[HSE06] Ti2Pd5 in P-1, neutral Ti vacancy, 28-atom cell, Pd-rich (remark: doubtful: it includes the strain energy of another functional's geometry): formation enthalpy = 0.46 eV
[r2SCAN+SOC] Mg2Pt3Pd8 in P-1, neutral Mg vacancy, 26-atom cell, from the pure elements (remark: doubtful: it includes the strain energy of another functional's geometry): formation enthalpy = 3.29 eV
[vdW-DF2] rhombohedral Cd4Zn3S5Te2 in R3m, Te_{Cd}^0 defect (site 2 of 4), 42 atoms per supercell, pure elements as reference (remark: doubtful: it includes the strain energy of another functional's geometry): formation enthalpy = 3.43 eV
[HSE06] rhombohedral La2AsTe in R-3m, H_{i}^0 defect, 28 atoms per supercell, pure elements as reference (remark: doubtful: it includes the strain energy of another functional's geometry): formation enthalpy = -0.06 eV
[HSE06] monoclinic BaAl4O7 in C2/c, v_{O}^0 defect (site 3 of 4), 48 atoms per supercell, pure elements as reference: formation enthalpy = 6.14 eV
[r2SCAN] tetragonal TaNb14Mo in P4/mmm, v_{Nb}^0 defect (site 3 of 5), 32 atoms per supercell, pure elements as reference: formation enthalpy = 2.84 eV
[PET-OMat-S (machine-learned potential)] Mn3GaVSe8 in R3m, neutral Se vacancy (next to 1 Ga, 2 Mn and 1 V), 26-atom cell, from the pure elements: formation enthalpy = 1.85 eV
[HSE06] monoclinic In3AlP3Sb in Pm, Al_{Sb}^0 defect, 32 atoms per supercell, pure elements as reference (remark: doubtful: it includes the strain energy of another functional's geometry): formation enthalpy = 1.72 eV
[PBEsol] rhombohedral SrNi2V2O8 in R-3, Va_{V}^0 defect, 52 atoms per supercell, pure elements as reference (remark: doubtful): formation enthalpy = 9.90 eV
[r2SCAN] orthorhombic LuCoH3 in Cmcm, v_{Co}^0 defect, 30 atoms per supercell, pure elements as reference: formation enthalpy = 0.68 eV
[PET-OMat-S (machine-learned potential)] trigonal BaInGe in P3m1, C_{i}^0 defect, 27 atoms per supercell, pure elements as reference: formation enthalpy = 2.26 eV
[PBEsol] Y6RuRh5 in Cmmm, neutral Ru-on-Y antisite (next to 6 Rh and 2 Ru), 36-atom cell, from the pure elements: formation enthalpy = 3.41 eV